DFT results

GeTaV in P-62m; r²SCAN; calculated band gap: 0.00 eV